[HSE06 hybrid DFT] near-interface O vacancy in Al₂O₃/4H-SiC(0001), 5.4 Å into the amorphous Al2O3 from interface 1, the Si face, (0001), of 4H-SiC against Al2O3, at a site bonded to 3 Al, Fermi level at the VBM of 4H-SiC, against O2 molecules (remark: one site in one model; includes a wider rearrangement of the stack; a lower structure may be missing; not checked against measurements): formation energy for a defect charge of +2 = 5.81 eV
[harmonic transition-state theory on rev-vdW-DF2] *Mo(HF)(NH)F → *Mo(NH)F + *HF on β-Mo₂N(001) (Mo/N-terminated) (remark: this method missed its lab check on barriers): log10(k1/s⁻¹), forward step, T = 200 °C = 10.8, log10(k1/s⁻¹), forward step, T = 300 °C = 11.3, log10(k1/s⁻¹), forward step, T = 400 °C = 11.6, log10 of the reverse rate constant in s⁻¹ at 300 °C, per site at unit coverages = 10.2